Computed values

We ran optB86b-vdW+SOC on orthorhombic Mn$_2$SiSe$_4$ (No. 65) and found that its density of electronic states g(E) within roughly 0.2 eV on either side of the Fermi level is 0.247 states/eV per atom, its largest on-site spin moment is 4.001 Bohr magnetons and its largest magnitude of the atomic orbital moment μ$_L$ is 0.023 Bohr magnetons.
We ran MACE-MPA-0 (machine-learned potential) on tetragonal MgLi$_2$SiTe$_4$ (No. 121) (uniaxial strain ε = +2% along [100]) and found that its ΔE vs. the undeformed cell is 0.846 meV per atom and its stress along the uniaxial loading direction (positive for tension) is 0.458 GPa.
When ZrTi2AgN (P4/mmm) (+1% uniaxial strain along [110]) is calculated with HSE06 hybrid DFT, the volume is 15.3 Å³/atom.
We ran r2SCAN meta-GGA on tetragonal Sc$_2$Zr$_2$BiSb (scandium zirconium bismuth antimonide) (No. 107) (lattice fixed to that of Sc$_2$Ti$_2$BiSb) (remark: without LO-TO splitting) and found that its top zone-centre optical mode is 248 1/cm.
We ran r2SCAN+SOC on BaScIn2 (P4/mmm) (remark: doubtful: it includes the strain energy of another functional's geometry) and found that its ΔH$_f$ is -0.52 eV/atom.
We ran DFT (PBEsol) on SnGeSi4 (P3m1) and found that its ΔH$_f$ is 0.10 eV/atom.
When triclinic GaSH (No. 1) is calculated with PBEsol+D3(BJ), the volume is 17.3 Å³/atom.
When Ba4SbTe2I (I4/mmm) is calculated with r2SCAN meta-GGA, the length of lattice vector a is 7.075 Å, the length of lattice vector c is 14.30 Å, the mass density is 4.886 g/cm3 and the mean nearest-neighbor separation is 3.476 Å.
We ran MACE-MPA-0 (machine-learned potential) on tetragonal Nb-V-Mn compound Nb$_2$VMn$_3$ (No. 123) ((110) plane strained biaxially by +1%) and found that its ΔE vs. the undeformed cell is 2.409 meV per atom and its average in-plane stress (σ$_{xx}$ + σ$_{yy}$)/2 (tensile > 0) is 2.755 GPa.
We ran DFT-LDA on tetragonal LiGaS$_2$ (lithium gallium sulfide) (No. 122) and found that its computed E$_g$^dir is 2.828 eV. When LiGaS2 (Pna21) is measured, the band gap is 4.15 eV.
When hexagonal Zr-Ga-Al compound Zr$_6$Ga$_2$Al (No. 189) is calculated with DFT (PBEsol), the incompressibility is 110 GPa.
When tetragonal MgBe$_2$ZnS$_4$ (magnesium beryllium zinc sulfide) (No. 111) ((001) plane strained biaxially by +2%) is calculated with r2SCAN meta-GGA, the lowest q = 0 optical phonon frequency ν$_{opt}$ (minus sign if imaginary) is 118.5 1/cm.
When trigonal TaSnSSe$_3$ (No. 156) is calculated with rVV10, the density of electronic states g(E) within roughly 0.2 eV on either side of the Fermi level is 0.417 states/eV per atom, the VRH shear modulus G is 20.98 GPa, the polycrystalline Young's modulus (Hill) is 53.31 GPa, the c$_{11}$ is 113.6 GPa, the c$_{12}$ is 31.68 GPa and the c$_{13}$ is 14.71 GPa.
When tetragonal Zr$_3$GeO$_8$ (No. 121) ((110) plane strained biaxially by +1%) is calculated with PET-MAD-S 1.6 (machine-learned potential), the ΔE vs. the undeformed cell is 2.614 meV per atom and the average in-plane stress (σ$_{xx}$ + σ$_{yy}$)/2 (tensile > 0) is 3.622 GPa.
When rhombohedral CsKRbBiF$_6$ (No. 146) is calculated with r2SCAN+D3(BJ)-ATM, the volume is 21.2 Å³/atom.
We ran DFT (PBEsol) on Cu7Sn (Fm-3m) and found that its lowest q = 0 optical phonon frequency ν$_{opt}$ (minus sign if imaginary) is 82.60 1/cm.
When Ta4WRu (P4/mmm) is calculated with DFT (PBEsol), the intrinsic resistivity at 300 K is 9.2 micro-ohm cm.
When trigonal GaAl$_2$P$_3$ (gallium aluminum phosphide) (No. 156) is calculated with HSE06+BSE, the n$_{BSE}$(589 nm) is 3.260.
We ran PET-OMat-S (machine-learned potential) on tetragonal InAl$_2$P$_2$N (No. 119) and found that its lowest q = 0 optical phonon frequency ν$_{opt}$ (minus sign if imaginary) is 81.41 1/cm, its Tr(κ$_L$)/3 at 300 K is 13.42 W m⁻¹ K⁻¹, its κ$_L$ perpendicular to c at 300 K is 16.66 W m⁻¹ K⁻¹ and its orientation-averaged phonon thermal conductivity at 300 K for isotopically pure material is 13.44 W m⁻¹ K⁻¹.
We ran PET-OMat-S (machine-learned potential) on tetragonal ScGaAlN$_3$ (scandium gallium aluminum nitride) (No. 107) (uniaxial strain ∥ [001]: +1.6%, transverse dimensions constant) and found that its ΔE vs. the undeformed cell is 2.558 meV per atom and its stress along the uniaxial loading direction (positive for tension) is 4.872 GPa.
When trigonal PbHgSe$_2$ (lead mercury selenide) (No. 156) is calculated with DFT (PBEsol), the ΔH$_f$ is -0.24 eV/atom.
We ran HSE06 hybrid DFT on Ag2ZnGeS2Se2 (Fmm2) and found that its volume is 23.4 Å³/atom.
When cubic V-Ni-Pt compound V$_6$NiPt (No. 200) is calculated with PET-OMat-S (machine-learned potential), the lowest q = 0 optical phonon frequency ν$_{opt}$ (minus sign if imaginary) is 130.0 1/cm.
When Pb3MgSe2Te2 (R3m) (+1% biaxial strain in the (10-10) plane) is calculated with SevenNet-0 (machine-learned potential) (remark: without LO-TO splitting), the top zone-centre optical mode is 199 1/cm.